Simulation summary

Y2ZrScP2 (yttrium zirconium scandium phosphide) (space group #71) | PET-OMAD-S (machine-learned potential) | volume per atom: 20.1 A^3/atom